formula  system  theory  remark  Hf 4f7/2 binding energy shift relative to Hf bonded to 4 N in gas-phase Hf(NMe2)4 [eV]
hydroxylated m-HfO2(-111) with terminal and bridging OH coverages of 2.3 and 2.3 nm⁻²  Hf atom (bonded to 4 N, and to 2 O of the surface) of intact adsorbed Hf(NMe2)4, adsorption density 0.76 nm⁻²  PBEsol ΔSCF on r2SCAN+rVV10 geometries  not checked against measurements; at best metastable, as a reacted form is lower; less sure for a transition metal in a compound  0.67